Q: What does HSE06 give for CsGaSCl2 (Immm)?
A: The cell volume per atom is 36.6 Å³/atom.

Q: What does r2SCAN+rVV10 give for NF3 (P63)?
A: The heat of formation is -0.57 eV per atom.

Task: estimate the r2SCAN result for a (0 1 0)-oriented surface of Ga₂GeMoTa₈ (No. 66).
Answer: specific surface energy 2.10 J m-2

Task: estimate the r2SCAN result for the (100) surface of Th4TiGe4MoN14 (P1) (remark: may be polar).
Answer: specific surface energy 1.49 J m-2

Task: estimate the r2SCAN+rVV10 result for CdSnP₂ (cadmium tin phosphide) (No. 115) (temperature: 300).
Answer: κL along the highest-κ direction at room temperature (r2SCAN, BTE) 20.44 W/(m K), average LTC at room temperature excluding isotope scattering, from r2SCAN Boltzmann transport calculations 20.81 W/(m K), relative weight of four-phonon processes in the scattering of heat-conducting phonons at room temperature (r2SCAN Boltzmann transport) 21.0 %, Λ at κ_cum/κL = 0.5 (r2SCAN phonon BTE, 300 K) 172.7 nm, a-axis lattice thermal conductivity at room temperature (r2SCAN, phonon BTE) 20.44 W/(m K) and component of the lattice thermal conductivity tensor along b at room temperature (DFT-r2SCAN, BTE) 20.44 W/(m K)
Measurements on CdSnP2 (chalcopyrite, I-42d) find a thermal conductivity of 14 W/(m K) (300 K).

Task: estimate the r2SCAN result for MnCoRhGa (F-43m).
Answer: computed VBM–CBM gap 0.00 eV

Task: estimate the r2SCAN+rVV10 result for ordered In₀.₅Al₀.₅TeI (No. 7).
Answer: volumetric mass density 4.82 g/cm3, energy relative to the most stable decomposition products 12 meV per atom and cohesive energy Ec 2.96 eV per atom

Task: estimate the r2SCAN result for a (3 1 0)-oriented surface of GaN₃Sc₂ (No. 36).
Answer: specific surface energy 1.57 J m-2

Q: What does r2SCAN give for Na2ZnPbSn4 (P1)?
A: The cell volume per atom is 29.1 Å³/atom.

Q: What does the bands' velocities (r2SCAN, with PBEsol's spin-orbit correction) give for AuCaMg₅ (No. 63) (spin-orbit: if heavy)?
A: The Drude plasma frequency calculated with r2SCAN is 4.80 eV.

Task: estimate the r2SCAN result for Au₂CdPd₃ (No. 12).
Answer: Drude plasma frequency calculated with r2SCAN 5.52 eV, electrical resistivity of a square nanowire 8 nm wide at room temperature (r2SCAN) 11.5 uOhm cm, phonon contribution to the resistivity at 77 K (Ziman formula, r2SCAN meta-GGA) 0.66 uOhm cm, Drude scattering time τ at room temperature 47.3 fs, r2SCAN phonon-limited TCR at room temperature 0.348 % per K and resistivity anisotropy ρ_max/ρ_min (r2SCAN) 1.38

Task: estimate the r2SCAN result for a (011̄8)-oriented surface of CaHf₂N₄Y (No. 166).
Answer: specific surface energy 1.28 J m-2

Task: estimate the r2SCAN result for C₂MoSc (No. 194).
Answer: volumetric mass density 6.19 g/cm3, energy relative to the most stable decomposition products -1 meV per atom, cohesive energy Ec 6.68 eV per atom and DOS(EF) 0.35 per eV per atom

Q: What does r2SCAN give for BiHfPt₂ScSn (No. 115)?
A: The net magnetic moment μ is 0.00 Bohr magnetons per atom.

Q: What does r2SCAN give for K₃LiTe (No. 187)?
A: The cell volume per atom is 50.4 Å³/atom.

Q: What does r2SCAN give for AgGe₂O₁₂Sc₂Sr₂V (No. 15)?
A: The heat of formation is -2.67 eV per atom.

Q: What does r2SCAN+rVV10 give for Pt2InSe3 (P-3m1)?
A: The compression modulus is 64 GPa.

Q: What does r2SCAN give for ClF₃Ni₄O₆Se₂ (No. 7)?
A: The cell volume per atom is 12.4 Å³/atom.

Task: estimate the r2SCAN+rVV10 result for 2H-vanadium disulfide.
Answer: net magnetic moment μ 0.00 Bohr magnetons per atom

Q: What does r2SCAN+rVV10 give for Ra4Ba4PtHf7O24 (P3m1)?
A: The modulus of rigidity (G) is 81 GPa and the E-modulus is 205 GPa.

Q: What does Meep, on r2SCAN with the gap of HSE06 give for NaNbSiO5 (Pna21)?
A: The WGP ER (λ = 193 nm) is 30.7 dB and the pass-axis transmittance of the wire grid at 193 nm is 30 %.

Task: estimate the Boltzmann equation in r2SCAN+U result for LaMoO₄ (No. 15) (remark: without scattering by spins).
Answer: ratio of maximum to minimum directional lattice thermal conductivity at room temperature from the Boltzmann transport equation with r2SCAN+U 1.35, minimum over directions of the lattice thermal conductivity κl at room temperature from Boltzmann transport using r2SCAN with a Hubbard U correction 2.58 W/(m K) and κl,avg at room temperature from r²SCAN+U 3.06 W/(m K)

Q: What does PBEsol give for O₁₃P₂W₃ (No. 189)?
A: The net magnetic moment μ is 0.00 Bohr magnetons per atom.

Task: estimate the r2SCAN result for CaH₃K (No. 62).
Answer: compression modulus 26 GPa

Task: estimate the r2SCAN+rVV10 result for ordered Ge₀.₅Si₀.₅Se (No. 11).
Answer: cell volume per atom 25.4 Å³/atom

Task: estimate the HSE06 result for 3R-CuO₂Y.
Answer: computed VBM–CBM gap 3.91 eV
Experimentally, CuO2Y (phase not stated) has an optical gap of 3.5 eV.

Task: estimate the r2SCAN result for Pb₃Ti₅ (No. 63).
Answer: heat of formation -0.10 eV per atom

Task: estimate the r2SCAN+rVV10 result for AsHgPSe₂W (No. 156).
Answer: computed VBM–CBM gap 1.06 eV

Q: What does derived from AMSET without the carriers' screening of phonons (r2SCAN's bands fitted to HSE06's, with spin-orbit coupling), and from the phonons' Boltzmann equation (r2SCAN+rVV10) give for MgSb2 (I4122) (temperature: 300)?
A: The peak n-type ZT at 900 K with the lattice thermal conductivity scaled from 300 K is 2.10.

Q: What does G0W0 from r2SCAN, with spin-orbit coupling where it matters, averaged at 300 K, over all directions give for Cs₂Pd₃PtSe₆ (No. 166) (start: r²SCAN, carriers: electrons)?
A: The ⟨me*⟩ (G₀W₀) is 0.78 m₀.

Q: What does HSE06 give for Li2AuPO4 (Pmn21)?
A: The cell volume per atom is 12.0 Å³/atom.

Task: estimate the rev-vdW-DF2 result for InS₂Ta (No. 194).
Answer: heat of formation -0.93 eV per atom